{"formula": "4H-SiC", "case": "calcium dopant on a carbon site, on the 2b site with 4 Si neighbours at a mean 1.88 Å", "xc": "r²SCAN", "remark": "this charge state isn't settled", "nearest-neighbour Ca–C distance, charge state 0 [Å]": 2.23, "calcium displacement from the lattice site in the 0 charge state [Å]": 1.49}